When monoclinic GeP (space group C2/m) (on the r2SCAN+rVV10 structure) is calculated with RPA, the cohesive energy per atom is 3.63 eV atom⁻¹.
When dilithium metasilicate (space group Cmc2_1, #36) (structure relaxed at the r²SCAN level) is calculated with AFQMC, the cohesive energy per atom is 5.50 eV atom⁻¹.
When vanadium aluminium carbide MAX phase is calculated with r²SCAN+rVV10, the cohesive energy per atom is 5.93 eV atom⁻¹.
We ran r²SCAN+rVV10 on Cs3Sb2Br9 (space group P-3m1) and found that its cohesive energy per atom is 2.87 eV atom⁻¹.
We ran RPA on normal spinel magnesium aluminium oxide (structure relaxed at the r²SCAN level) and found that its cohesive energy per atom is 5.88 eV atom⁻¹. Measurements on it find a cohesive energy of 6.101 eV per atom.
When YNiAl (space group P-62m) is calculated with r²SCAN+rVV10, the cohesive energy per atom is 4.92 eV atom⁻¹.
When D022 VAl3 (space group I4/mmm) is calculated with r²SCAN, the cohesive energy per atom is 4.20 eV atom⁻¹.
We ran RPA on orthorhombic germanium disulphide (r2SCAN+rVV10 optimized structure) and found that its cohesive energy per atom is 3.53 eV atom⁻¹. When GeS2 (phase not stated) is measured, the cohesive energy is 3.63 eV per atom (heats of formation).
When tetragonal barium dicarbide is calculated with r²SCAN, the cohesive energy per atom is 5.84 eV atom⁻¹.
When caesium bismuth telluride (space group C2/m, #12) is calculated with r²SCAN, the cohesive energy per atom is 2.56 eV atom⁻¹.
When Tl2CeP2S7 (space group P21/c) is calculated with r²SCAN, the cohesive energy per atom is 3.87 eV atom⁻¹.
We ran r²SCAN on niobium triselenide (space group P2_1/m, #11) and found that its cohesive energy per atom is 4.29 eV atom⁻¹.